Formula, System, Method, Remark, n-type SBH (polarization away from the interface) [eV], φ_Bn at the interface where P points from the film into the electrode [eV], Hole barrier Φ_h at the interface with negative bound polarization charge [eV], φ_Bp at the interface where P points from the film into the electrode [eV]
"Ru/o-Hf₀.₅Zr₀.₅O₂/Ru stack in short circuit ((111)-oriented Pca2_1 film, (0001)-oriented metal)", "6 cation planes thick, ordered alloy, hcp Ru strained to fit the film, abrupt single-domain model, polarization relative to cubic fluorite, Pt replacing the metal in the top electrode's first plane, P pointing away from the top interface", PBEsol with a finer k-mesh on r2SCAN+rVV10 geometries, the same calculation in HSE06 missed its lab check, 2.04, 1.77, 1.97, 2.25
shorted capacitor of polar (Pca21) Hf0.5Zr0.5O2 (001) on Ti-ended TiN(111) and under Ta-ended TaN(111), "8 cation planes thick, ordered alloy, rock-salt TiN and rock-salt TaN strained to fit the film, abrupt single-domain model, polarization counted from cubic fluorite, polarized toward the top interface", PBEsol on r2SCAN+rVV10 geometries, the same calculation in HSE06 missed its lab check, 0.85, 1.56, 3.20, 2.49
FE Hf₀.₅Zr₀.₅O₂(001) (Pca2_1) between Si-terminated CoSi₂(001) plates with no voltage across them, "8 cation planes thick, ordered alloy, fluorite-type CoSi2 strained to fit the film, abrupt single-domain model, polarization counted from cubic fluorite, with 1/2 F added for each outermost cation at its top interface, polarized away from the top interface", TASK on r2SCAN+rVV10 geometries, the same calculation in HSE06 missed its lab check; the electrode is strained by up to 5.1%; an electrode reconstructed, 1.94, 1.94, 3.37, 3.37
a shorted capacitor of polar (Pca21) Hf0.5Zr0.5O2 (001) between W(110) electrodes, "8 cation planes thick, ordered alloy, bcc W strained to fit the film, abrupt single-domain model, polarization counted from cubic fluorite, with Zr in place of all the outermost cations at its top interface, polarized away from the top interface", PBEsol on r2SCAN+rVV10 geometries, the same calculation in HSE06 missed its lab check, 1.35, 1.76, 2.70, 2.29